Simulation summary

r2SCAN run on Ir2Cu3Al3 (P3m1) finished: lattice constant a = 4.161 Å, lattice constant c = 7.620 Å
MACE-MPA-0 (machine-learned potential) run on ScGa11Ge6O30 (P1) finished: transverse speed of sound in a polycrystal = 3.328 km/s, elastic Debye temperature = 490.8 K
HSE06 run on ZrAuCu (#187), Pd_Au center, 16.7% Pd finished: density of states within about 0.4 eV of the Fermi level = 0.579 states/eV per atom
PBEsol run on ZnCdHg₄S₂Se₄ (#8) finished: bulk modulus = 56 GPa